DFT results

We ran r²SCAN on La2Pt8Cu2AlGa3 [Pm] and found that its density is 13.11 g/cm³, its mean distance to the nearest neighbour is 2.624 Å, its lattice constant a is 7.338 Å, its lattice constant b is 4.257 Å, its lattice constant c is 9.244 Å and its β of the conventional cell is 105.1 °.
When the (11-20) surface plane of KRhF6 [R-3m] (7.5 Å thick) is calculated with TASK, the density of states within about 0.2 eV of the Fermi level is 0.854 states/eV per atom, the spin polarisation near the Fermi level is -100 % and the largest spin moment on one atom is 1.287 μB.
We ran r²SCAN on the (110) surface of Ru2IrSi3 [P4/mmm] (6.3 Å film) and found that its work function is 4.9 eV.
We ran HSE06 on CsHgBrI2 [P21/m] and found that its formation energy is -1.1 eV/atom.
When GdAgSi [P-62m] is calculated with PBEsol, the formation energy is -0.6 eV/atom.
We ran r²SCAN on W_Y (17-fold site) in YSi3 [I4/mmm] (1 in every 8 substituted) and found that its substitution energy is 4.0 eV.
When Rh2PtAl [I-4m2] is calculated with r²SCAN, the density of states within about 0.4 eV of the Fermi level is 0.968 states/eV per atom.
When the (11-20) surface plane of NaGdSe2 [R-3m] (8.3 Å thick) is calculated with HSE06, the computed band gap is 2.7 eV.